DFT results

orthorhombic Cr₈Al₃B₆ (Cmmm, #65); r²SCAN (remark: the magnetic order is undecided); net spin moment: 0.2 μB/atom
tetragonal Hg₂Cd (I4/mmm, #139); r²SCAN; avg. imaginary dielectric constant from band-to-band transitions (800–2500 nm): 37.7; ⟨σ_abs⟩/V over the 700–1350 nm band for a small sphere in H₂O: 2.9 μm² per μm³; ⟨σ_abs⟩/V over the 400–700 nm band for a small sphere in H₂O: 13.3 μm² per μm³
tetragonal ordered Cs₀.₅Rb₀.₅PbBr₃ (I-42m, #121), gap: HSE06, wavelength: 589, thickness: 500; PBE with spin-orbit coupling, by independent particles and with the shift to HSE06's gap, where absorption reaches 1 per μm; E(α = 1 μm⁻¹) with SOC: 1.62 eV
tetragonal Hf₂GaSb₃ (P-4m2, #115); GGA-PBEsol; 300 K nanowire resistivity for a square cross section 8 nm on a side: 40.7 μΩ cm
tetragonal calcium pernitride (I4/mmm, #139); linear response in PBEsol; total EPC strength: 0.43
CaNi4B (P6/mmm); r2SCAN, for the best-conducting or the mean polarisation; lowest plasmon energy for the most conductive or the average polarisation: 13.28 eV
LiPtGa2 (Fm-3m), compare: mixture; LDA against the same mixture; LDA decomposition energy (compound minus competing-phase mixture): -2 meV/atom
Y8C6I9 (C2/m); r2SCAN+rVV10; ΔH_f: -1.2 eV per atom
cubic HgIn₂O₄ (Fd-3m, #227); r²SCAN; ΔH_f: -1.4 eV per atom
orthorhombic K₂P₃ (Fmmm, #69); r²SCAN; theoretical density: 1.98 g/cm³; ΔE vs. competing phases: -36 meV/atom; cohesive energy: 2.94 eV per atom
Y2O2(SO4) (C2/c); HSE; calculated E_g: 7.0 eV
monoclinic Ba₂Cu₂HfSe₅ (C2/m, #12); r2SCAN+rVV10; static relative permittivity: 27
CaIrGeSi2 (I4mm); r²SCAN; V/N: 18 Å³ per atom
Rh2CuH3 (P-3m1); r²SCAN; ΔH_f: 0.0 eV per atom
SrIr6Sb4 (P-6m2); r²SCAN; V/N: 19 Å³ per atom
ZrRh2P2 (P-3m1); r²SCAN; V/N: 16 Å³ per atom
monoclinic BiAsO₃ (Cc, #9); G0W0 with spin-orbit coupling; calculated E_g: 4.2 eV
tetragonal AcNbO₄ (I4₁/a, #88); r²SCAN; V/N: 15 Å³ per atom
cubic Fe₃IrN (Pm-3m, #221); GGA-PBE; V/N: 11 Å³ per atom
Lu4C3 (I-43d), temperature: 600, bands: hse06, carriers: electrons, doping: 19; strained cells' stresses (r2SCAN); P-wave modulus (AMSET input): 157 GPa
PbBrCl (Pmn21), temperature: 300; PET-OMAD, anharmonic (SCPH) (on a structure that the potential relaxed and DFT didn't); lowest static phonon frequency in the supercell at 300 K (SCPH, machine-learned potential): 18 cm-1; static ω of the softest cell-doubling phonon (T = 300 K, SCPH, ML potential): 24 cm-1; static frequency of the lowest Γ-point optical phonon, if polar, at 300 K from SCPH with a machine-learned potential: 32 cm-1; anharmonicity measure σ^A at 300 K (SCPH, MLIP): 0.39; vibrational free energy F_vib at T = 300 K (SCPH, ML potential): -75.1 meV/atom; lowest temperature of dynamical stability from SCPH with an MLIP: 0.0 K
tetragonal Th₂Cu (I4/mcm, #140); r²SCAN; current spin polarization P (majority minus minority): 0.0 %
rhombohedral barium tellurite (R3c, #161); optB86b-vdW; net spin moment: 0.0 μB/atom
tetragonal aurous bromide (P4₂/ncm, #138); HSE06+D3; calculated smallest direct band-gap energy E_g,dir: 2.73 eV; theoretical density: 8.56 g/cm³; vs observed: AuBr (phase not stated): density = 7.9 g/cm³